First-principles data

Nb(CO)3 adsorbed on Si-terminated NbSi2(10-12); rev-vdW-DF2; shortest Nb-Si distance (adsorbate Nb, surface Si) 2.63 Å; shortest Nb-Nb bond length at the adsorbate/surface interface 3.17 Å; longest intra-adsorbate Nb-C bond length 2.12 Å; longest intra-adsorbate C-O bond length 1.16 Å